With optB88-vdW//rev-vdW-DF2, we obtain for the reaction CH2CH(CH2)O* + O* → CH2CH(CH)O* + OH* on Ir(100) (remark: not checked against measurements) a ΔE_rxn (species adsorbed separately) of -0.03 eV. With RPBE//r2SCAN+rVV10, we obtain for the etch step (*N)2SiF2 + HF(g) + NH3(g) → (*N)SiF3 + *NH + NH3(g) (HF breaking the Si-N back bond, with NH3 as the proton's relay; once the site has reacted with 1 HF; the site also has a dative bond to *NH2) on (0001) surface of β-Si₃N₄ with 6.0 NH₂ nm⁻² and 6.0 NH nm⁻² (1.50 nm² supercell) (remark: not checked against measurements; other bonds change too) an energy of reaction at the most favorable site found, from isolated reactants to desorbed products of -1.49 eV. Calculations on the reaction AlMe2Cl → AlMeCl* + Me* (dissociative adsorption) on bare (1̄11) surface of monoclinic HfO₂ (cell area 1.31 nm²) with RPBE//r2SCAN+rVV10 (remark: not checked against measurements; other bonds change too) yield a ΔE_rxn (separated reactants → product) of -0.66 eV. With rev-vdW-DF2//r2SCAN+rVV10, we obtain for the reaction O-H* + WF6 → O-WF5* + HF (first ligand exchange) on dried amorphous SiO2, with strained, exposed Si and 1.4 free OH per nm² (cell area 1.45 nm²) (remark: not checked against measurements; one patch of a glass that a learned potential made) a reaction energy with reactants and products at infinite separation of -0.18 eV, a reaction energy ΔEr before product desorption, referenced to the separated reactants of -0.63 eV and a ΔE for desorption of the volatile product of 0.45 eV. With r2SCAN+rVV10//rev-vdW-DF2, we obtain for the reaction Mo(CH2CHCH2)Cp(CO)2* + H* → Mo(CH2CHCH2)(CO)2* + CpH* on Mo(111) (remark: this method puts whole depositions too far uphill) a ΔE_rxn (species adsorbed separately) of -0.35 eV. With rev-vdW-DF2, we obtain for the reaction Mo(N(CH₃)₂)4(NH₃)* = Mo(N(CH₃)₂)4(NH₂)* + H* on the β-Mo₂N(001) surface terminated by Mo/N (remark: this method puts whole depositions too far uphill) a ΔE_rxn (species adsorbed separately) of -1.34 eV. Calculations on the reaction Ti(N(CH3)2)4* + H* → Ti(N(CH3)2)3* + HN(CH3)2* on Si/Ti-terminated Ti5Si3(0001) with r2SCAN+rVV10//rev-vdW-DF2 (remark: this method puts whole depositions too far uphill; run without spin, with rev-vdW-DF2's change with spin added; the program warned about an electronic state) yield a ΔE_rxn (species adsorbed separately) of 0.48 eV. With HSE06-D3(BJ)//r2SCAN+rVV10, we obtain for the etch step *NH + HI(g) → I (held as an anion, near the surface but with no covalent bond to it) + *NH-H (HI splitting its H-I bond) on AlN(101̄0) passivated with a single OH on every outermost Al and a single H on every outermost N (cell area 0.93 nm²) (remark: not checked against measurements; other bonds change too; the surface is metastable, as it has a lower form) a reaction energy ΔEr (product relative to isolated reactants) of -1.08 eV. With RPBE//r2SCAN+rVV10, we obtain for the reaction H* + H* → H2(g) (recombinative desorption) at two bonded surface atoms (Ga-H and As-H) on otherwise bare GaAs(110) with its in-plane lattice constants changed by +3.0% (1.44 nm² supercell) (remark: not checked against measurements) an energy change of reaction, final state = separated products of -0.12 eV, a ΔEr to the adsorbed product state, prior to desorption of -0.07 eV and an energy cost of desorbing the gaseous product from the surface of -0.05 eV. With HSE06-D3(BJ)//r2SCAN+rVV10 with a CCSD(T) cluster correction, we obtain for the reaction O-H* + O-SiH(NMe2)2* → (O)2SiH(NMe2)* + HNMe2 (later ligand exchange; following O-H* + SiH(NMe2)3 → O-SiH(NMe2)2* + HNMe2; the grafted Si is bonded to one O of the surface) on Si(100)-2×1 surface with one OH and one H per dimer and all OH groups aligned on one side of the row (cell area 1.18 nm²) (remark: not checked against measurements; may be largely strain) an energy of reaction including desorption of the gaseous product of 0.30 eV, a surface reaction energy before desorption of the gaseous product of -0.03 eV and a ΔE for desorption of the volatile product of 0.33 eV. With optB88-vdW//rev-vdW-DF2, we obtain for dissociation of adsorbed Si₂H₆ into SiH₃SiH₂* and H* on Si-terminated MoSi₂(112) (tetragonal phase) bearing 2.4 (CH₃)₃CN per nm² (supercell area of 1.65 nm²) (remark: not checked against measurements) a ΔE_rxn (species adsorbed separately) of -0.78 eV. Calculations on the ligand transfer F* + SiBr4 → Br* + SiFBr3, which hands Br to a top Zr atom (originally bonded to 6 F) on ZrF₄ (β polymorph), (100) surface (1.54 nm² supercell) with rev-vdW-DF2//r2SCAN+rVV10 (remark: not checked against measurements; the product has a lower form) yield a ΔE (separated reactants → separated products) of 0.16 eV and a desorption energy of the gaseous reaction product of 0.54 eV. With RPBE//r2SCAN+rVV10, we obtain for the reaction N2H4 → NH2* + NH2* (dissociative adsorption) on bare Pt(111) (1.07 nm² cell) (remark: not checked against measurements; a structure isn't fully relaxed; its electronic state is in doubt) a ΔE_rxn from the separated reactants to the product of -0.24 eV. Calculations on the surface reaction SiH₄* + F* ⟶ SiH₃* + HF* over Si-terminated Mo₃Si(110) with 17.7 nm⁻² of preadsorbed F (supercell area of 1.35 nm²) with rev-vdW-DF2 (remark: not checked against measurements; the surface itself rearranges; it may split as it lands; the layer rearranges into a higher form than its reference, and a lower one may exist) yield a ΔE_rxn (species adsorbed separately) of 1.35 eV. With optB88-vdW//rev-vdW-DF2, we obtain for dissociation of adsorbed Al(C₂H₅)₃I into adsorbed Al(C₂H₅)₂I and C₂H₅ on Al/Cu-terminated η2-CuAl(001) (axis setting b < c < a) (remark: this method puts whole depositions too far uphill) a ΔE_rxn (species adsorbed separately) of -0.76 eV. Calculations on the reaction CH3NH2* → CH3NH* + H* on Al/Ru-terminated RuAl(110) with rev-vdW-DF2 (remark: not checked against measurements) yield a ΔE_rxn (species adsorbed separately) of -0.19 eV. Calculations on the reaction Al(C2H5)(dmap)* → Al(dmap)* + C2H5* on Al-terminated NiAl(100) (dmap: 1-dimethylamino-2-propoxide) with RPBE//rev-vdW-DF2 (remark: this method puts whole depositions too far uphill) yield a ΔE_rxn (species adsorbed separately) of -0.49 eV. Calculations on the reaction IrCl* → Ir* + Cl* on Al/Ir-terminated IrAl(110) precovered with 3.9 I per nm² (supercell area of 1.02 nm²) with RPBE//rev-vdW-DF2 (remark: this method puts whole depositions too far uphill) yield a ΔE_rxn (species adsorbed separately) of 0.29 eV. With RPBE//r2SCAN+rVV10, we obtain for the etch step (*Ge)2(*GeI)GeI → the surface without it + GeI2(g) (GeI2 leaving, with its neighbour's I; once the site has reacted with 1 I2) on bare Ge(100), with buckled dimers (p(2×2)) (1.28 nm² cell) (remark: r2SCAN+rVV10 missed its lab check on desorption; for the first to leave a perfect terrace; its electronic state is in doubt) a reaction energy with the separated products as the final state of 2.57 eV. Calculations on the reaction SiH4* → SiH3* + H* on Si-terminated IrSi(011) (axes b < a < c) precovered with 2.5 CH2CHCH2 per nm² (supercell area of 1.57 nm²) with RPBE//rev-vdW-DF2 (remark: not checked against measurements) yield a ΔE_rxn (species adsorbed separately) of -1.39 eV. With optB88-vdW//rev-vdW-DF2, we obtain for the surface reaction CH₃N(CH₂)CHCH_ads → CH₃N(CH)CHCH_ads + H_ads on CoSi₂(110), Co/Si termination (remark: not checked against measurements) a ΔE_rxn (species adsorbed separately) of 0.07 eV. With RPBE//rev-vdW-DF2, we obtain for HCl* → Cl* + H* on Cl-precovered Rh(211) (5.6 Cl atoms/nm²) (supercell area of 1.07 nm²) (remark: not checked against measurements) a ΔE_rxn (species adsorbed separately) of -0.33 eV. With HSE06-D3(BJ)//r2SCAN+rVV10, we obtain for the etch step H2O2(g) → H2O (near the surface, with no covalent bond to it) + O (on the site's neighbour Ge and a further Ge), with the surface's Ge-Ge parted (the first reaction of H2O2 near the Si-Ge back bond of (*Ge)(*GeH)(*Si)SiH) on Si0.5Ge0.5(100)-(2×1), with one H on each dimer atom (near the site: one Ge that starts bonded to Si at 2.40, Ge at 2.43, Ge at 2.45 and Ge at 2.45 Å, 1.22 nm² cell) (remark: not checked against measurements; a structure isn't fully relaxed; its electronic state is in doubt; one random arrangement of the alloy) a reaction energy ΔEr (product relative to isolated reactants) of -1.08 eV. Calculations on the reaction Zr-O + H2 → Zr-H + H-O of one molecule with one Zr-O bond in Zr₂Al₂O₇ with an amorphous structure (for a single typical 2.21 Å bond, target Zr 7-fold coordinated by O, leaving O attached to 2 Al and 1 Zr at 97° and 139° to the bond) with rev-vdW-DF2 on r2SCAN+rVV10 geometries (remark: the same calculation in r2SCAN+rVV10 missed its lab check on reaction energies; a learned potential made the glass; other bonds change too; the search is unsure in glasses with a metal; the attacked bond doesn't fully break) yield an E(product) − E(empty glass) − E(free molecule) of 2.09 eV.